Simulation summary

Task: estimate the AM05 result for GaAlPSb (P-4m2).
Answer: calculated minimum vertical band gap 0.388 eV

Q: What does PBEsol give for Nb3Mo2WB6 (C2) (remark: without LO-TO splitting)?
A: The highest optical phonon frequency at Γ is 691 1/cm.

Q: What does HSE06 give for MgVRh2 (P4/mmm)?
A: The calculated band gap is 0.00 eV.

Q: What does LDA give for WPt2SSe5 (P3m1)?
A: The calculated band gap is 0.00 eV.

Task: estimate the SG4 result for ScMoC2 (P63/mmc).
Answer: V/N 10.8 A^3/atom

Q: What does r2SCAN give for Mg2SnTe2Se2 (P2) (at p = 6 GPa)?
A: The lowest Γ-point phonon frequency excluding acoustic modes (imaginary reported as negative) is 48.75 1/cm.

Task: estimate the HSE06 result for Gd3As2Bi (P-3m1).
Answer: E_form -1.48 eV atom⁻¹

Q: What does LDA give for lutetium orthophosphate (P4/nbm)?
A: The calculated minimum vertical band gap is 4.628 eV.
Experiment gives LuPO4 (I41/amd) a band gap of 8.27 eV (approximate value).